First-principles data

| crystal | space group | system | functional | result |
|---|---|---|---|---|
| tetragonal Mo2IrNiCu2Al2 | P-4m2, #115 | - | r²SCAN+rVV10 | theoretical bandgap 0.0 eV |
| monoclinic NbTiGeSi3 | C2, #5 | on the lattice of HfTiGeSi3 | DFT (r2SCAN) | average nearest-neighbor distance 2.596 angstrom; avg. NN distance at the Nb site (10 neighbors) 2.774 angstrom |
| rhombohedral lead zinc telluride PbZn3Te4 | R3m, #160 | on the lattice of HgZn3Te4 | DFT (r2SCAN) | theoretical bandgap 0.9 eV |
| orthorhombic Ga4PAs2Sb | Pmm2, #25 | - | PET-OMAD-S (machine-learned potential) | volume 23 Å³ per atom |
| tetragonal magnesium mercury zinc selenide Mg2HgZn2Se5 | I-4m2, #119 | at 1 GPa | DFT (r2SCAN) | wavenumber of the lowest-lying optical phonon at the Brillouin zone centre (negative if imaginary) 24.37 cm^-1; average ε∞ 6.039; static refractive index n(0) averaged over directions 2.457 |
| orthorhombic intermetallic MoW3 | Immm, #71 | -1% biaxial strain in the (010) plane | hybrid DFT (HSE06) | wavenumber of the lowest-lying optical phonon at the Brillouin zone centre (negative if imaginary) 138.4 cm^-1 |
| hexagonal intermetallic SrAlSn | P-6m2, #187 | - | RPA@r²SCAN | formation energy from the elements -0.5 eV atom⁻¹ |
| cubic magnesium palladium telluride MgPdTe | F-43m, #216 | - | DFT (PBEsol) | volume 21 Å³ per atom |